First-principles data

Formula  Case  Functional  Remark  Result
5-cation-layer free-standing (111) slab of cubic P-43m ZrO₂  with 2 H2O taken up on each face per 45 Å² cell  PBEsol on r2SCAN+rVV10 geometries  not checked against measurements  energy of the crystal that it was cut from relative to the bulk monoclinic (P21/c) phase 100.1 meV per cation
Pca2_1 HfO₂ (001) slab in vacuum (6 cation layers)  polar axis c, with 1 × (3 O replaced by 2 N) on each face per 26 Å² cell, faces named by its polarization as cut  r2SCAN on r2SCAN+rVV10 geometries  not checked against measurements  energy of the crystal that it was cut from relative to the bulk monoclinic (P21/c) phase 61.7 meV per cation
Pca2_1 Hf₀.₅Zr₀.₅O₂ (111) slab in vacuum (4 cation layers)  polar axis c, Hf and Zr in alternate planes, bare  LDA on r2SCAN+rVV10 geometries  not checked against measurements  energy of the crystal that it was cut from relative to the bulk monoclinic (P21/c) phase 43.3 meV per cation; vacuum level at the polarization's positive face minus that at its negative face -1.38 eV